Crystal	Space group	Case	Method	Remark	Result
amorphous multicomponent oxide with In, Ga and Zn cations in a mole ratio of 2:1:2	-	O atom (bonded to 3 In and 1 Zn at 2.01 to 2.28 Å), undefected host, quenched structure no. 6	LAK on r²SCAN geometries	such values missed their lab check; a learned potential made the glass	¹⁷O quadrupole coupling C_Q (eQV_zz/h) 2.35 MHz
diffusion of the pair of substitutional Ti and a vacancy on Si sites along the (211) twin boundary in C11b MoSi2	-	-	RPBE	not checked against measurements	E_segr vs the same defect in bulk MoSi2 (<0 = bound) -1.92 eV
gas-phase insertion reaction of SiF2 with SiH2I2 giving SiH2ISiF2I	-	-	transition-state theory with Eckart tunneling on r²SCAN-D4//ωB97X-D3(BJ)	the same calculation in ωB97M-V missed its lab check on rates; may be far slower at low pressure	log10 k_HPL at 100 °C (k in cm³/molecule/s) -18.6; log10 k_HPL at 200 °C (k in cm³/molecule/s) -17.7; log10 k_HPL at 300 °C (k in cm³/molecule/s) -17.1; log10 k_HPL at 400 °C (k in cm³/molecule/s) -16.7
amorphous In-Ga oxide (In:Ga = 1:5)	-	O atom (bonded to 3 Ga; 2.98 Å from the defect) at an O vacancy (charge +2; the missing O was bonded to 4 Ga; nearest metals Ga at 2.2 Å, Ga at 2.3 Å, Ga at 3.1 Å, Ga at 3.1 Å and Ga at 3.1 Å)	r²SCAN	such values missed their lab check; a learned potential made the glass; includes a lasting rearrangement of the glass	¹⁷O quadrupole coupling C_Q (eQV_zz/h) 6.19 MHz; η (EFG) 0.15
ordered Sc0.125Al0.875N	Cm	Ca incorporated on the Al sublattice (CaAl), ordered alloy, substitution at a 2a site surrounded by 4 nitrogen atoms on average 1.91 Å away, grown to best favour this substitution, with calcium and aluminum chemical potentials of -1.15 and -2.23 eV referenced to the pure elements	r²SCAN with HSE06 band edges + a polaron self-interaction correction	the host itself is unstable; the chemical potentials are unsure; not converged with the cell's size; not checked against measurements	defect formation energy at the valence band maximum (q = 0) 2.63 eV
diamond-cubic Ge	Fd-3m	In on Ge's site next to interstitial F, at the measured lattice, charge 0, atom: In with 1 F at 2.14 Å and 3 Ge at 2.52 to 2.53 Å, part of the defect	r²SCAN	-	ground-state q_Bader(In) 0.64 e
rs-Zn0.67Mg0.33O with 4.17% Ga and 2.08% charge-compensating vacancies on the cation sites	-	fully relaxed Zn29Mg16Ga2O48 supercell, one special quasi-random structure	HSE06 on r²SCAN+rVV10 geometries	not checked against measurements	VBM relative to wurtzite, aligned at the anions -0.23 eV; lowest unoccupied level relative to that of the wurtzite phase, aligned at the anions 0.62 eV
reaction Si2Cl6* → 2 SiCl3* on Si-terminated NbSi2(10-12) precovered with 3.3 N(CH3)2 per nm²	-	cell cross-section 1.53 nm^2	harmonic transition-state theory on optB88-vdW//rev-vdW-DF2	the same calculation in rev-vdW-DF2 missed its lab check on clean surfaces' barriers; the surface itself rearranges; the layer rearranges into a higher form than its reference, and a lower one may exist; the search may have missed a lower arrangement of the layer; a lower path, on which other bonds change too, may exist; only an estimate, as no saddle converged; may be too fast, as any rise to the separated fragments isn't counted	base-10 logarithm of the reaction probability per incident gas molecule at 300 °C, if not blocked by the layer -16.3